When a surface Hf atom (bonded to 6 O, and to O of the adsorbate; 1.6 Å below the adsorbate-free surface's top heavy atom) beside the adsorbed product of the step O-H* + Ir(acac)3 → O-Ir(acac)2* + Hacac on hydroxylated monoclinic HfO2(-111), with 2.3 terminal OH and 2.3 bridging OH per nm² (coverage 0.76 per nm²) is calculated with r2SCAN on r2SCAN+rVV10 geometries (remark: the product may have lower forms), the Bader charge on Hf in the ground state is 2.67 e and the q_Bader(Hf) with the core hole (hole charge included) is 2.79 e.